Calculated properties

[r2SCAN] KBaAu4 in P6/mmm, hexagonal: volume per atom = 28 A^3/atom
[r2SCAN] SrHf(BO3)2 in R-3, rhombohedral: calculated E_gap = 5.9 eV
[r2SCAN] chalcopyrite ZnGeP2 in I-42d: m*_e along the lightest axis = 0.32 m_e, heaviest principal electron mass = 0.48 m_e, electron DOS mass = 1.12 m_e, energy separation to the next conduction band at the CBM = 0.37 eV, smallest splitting between the lowest and next conduction bands near the conduction band minimum = 0.00 eV, magnitude of the exchange splitting of the conduction band edge = 0.00 eV
[r2SCAN+U] KTlTi2V2O10 in Pna2_1, orthorhombic: bulk modulus K = 54 GPa
[r2SCAN+rVV10] Zr5SnTe2 (112) surface in I4/mcm, tetragonal: electron work function = 3.5 eV
[the Bethe-Salpeter equation (on r2SCAN's bands, from G0W0's gap)] BaSbF5 in Pbcm, gap: G0W0: calculated lowest dipole-allowed excitonic transition energy (using the G_0W_0 gap) = 6.91 eV
[r2SCAN+rVV10] Ru2TiSb in I4/mmm, tetragonal: volume per atom = 15 A^3/atom
[HSE06+D3] HfSi2N4 in R-3m, rhombohedral: calculated minimum direct energy gap = 3.41 eV, mass density = 6.57 g/cm^3
[HSE06] ordered Cd0.5Zn0.5SiP2 in I-4, tetragonal: lattice contribution to the a-axis thermal conductivity at 300 K (HSE06 + BTE) = 16.40 W/mK, b-axis lattice thermal conductivity at 300 K (HSE06, phonon BTE) = 16.40 W/mK, κ_L along c at 300 K (HSE06, phonon BTE) = 15.57 W/mK, HSE06 BTE mean free path Λ_50 at 50% thermal conductivity accumulation at 300 K = 449.2 nm, average lattice thermal conductivity without isotope scattering at 300 K from the Boltzmann transport equation using HSE06 = 16.68 W/mK, four-phonon scattering rate normalized to the total rate for heat-carrying phonons at 300 K (BTE at the HSE06 level) = 6.8 %
[r2SCAN] TiRuIr6 in Fm-3m, cubic: magnetic moment per atom = 0.0 μB/atom
[r2SCAN] ScPtCd in Cmcm, orthorhombic: bulk modulus K = 115 GPa
[r2SCAN] Nb2Zn5Al in P4/mmm, tetragonal: mass density = 7.50 g/cm^3, energy above the lowest-energy combination of other phases = -5 meV atom⁻¹, energy of cohesion = 3.25 eV/atom, electronic DOS g(E_F) = 0.27 per eV per atom
[r2SCAN] MnFeSi2 (111) surface in Fm-3m, cubic: E_surf = 1.4 J/m²
[r2SCAN, with independent particles] MoRe2N in P-6m2, hexagonal: extinction coefficient k of the film at 365 nm = 2.98, Re(ñ) of the film at 365 nm = 4.25
[HSE06] KCu2ScB2S6 in P63/m: formation enthalpy = -0.9 eV/atom
[r2SCAN] Ce2Lu10Pt3Al2Sn7O42 in P-3m1, trigonal: bulk modulus K = 199 GPa